wurtzite gallium nitride (space group No. 186), vacancy–Sc complex (V_Ga–Sc_Ga), charge -2, spin 1/2, about C1 symmetry, nucleus: Ga with 4 N at 1.92 to 1.95 Å, 1.93 Å from the atom with the most spin
functional: DFT-HSE06
remark: the isotropic part lacks core polarization
A_iso(⁶⁹Ga): -96.9 MHz
b(⁶⁹Ga) (axial hf term, A∥ = a + 2b): 3.21 MHz